Computed values

PbCdS2 (Cm) | DFT-LDA (remark: doubtful: it includes the strain energy of another functional's geometry) | formation energy: -0.4 eV per atom